Computed values

Task: estimate the ωB97M-V//ωB97X-D3(BJ) result for gaseous H2O2 (name: hydrogen peroxide).
Answer: O 2p character of the excess-electron orbital in the rearranged anion 98 % and RMS radius of the excess-electron orbital in the rearranged anion 1.4 angstrom